Calculated properties

crystal & symmetry & system & functional & result \\
\hline
InGaAlSb$_{3}$ & Imm2 & (100)-oriented surface, film 11.1 angstroms in thickness & r²SCAN & CBM depth below vacuum 4.08 eV \\
stannous oxide (SnO) & Pmn2$_{1}$ & ultrathin sheet, N = 3 layers & optB88-vdW & cleavage energy E$_{cl}$ 0.40 J/m^2 \\